| Compound | Case | Functional | Remark | Mean F-Hf ICOHP for added F bonded to 1 Hf [eV] | Mean fluorine–hafnium bond order (ICOBI) for added fluorine bound to 1 Hf |
|---|---|---|---|---|---|
| initially clean m-HfO2(-111) with an adsorbed HF density of 1.5 × 10¹⁴ cm⁻² | lateral cell area of 1.31 nm² | r2SCAN+rVV10 | from a provisional projection | -5.64 | 0.62 |